Simulation summary

We ran r2SCAN+rVV10 on Y6NiTe5 in C2/m and found that its bulk modulus B_0 is 54 GPa.

When trigonal CaZnSbH in P3m1, no. 156 is calculated with DFT (r2SCAN), the hole effective mass in the ab plane is 0.21 m₀ and the hole mass parallel to the c-axis is 1.1 m₀.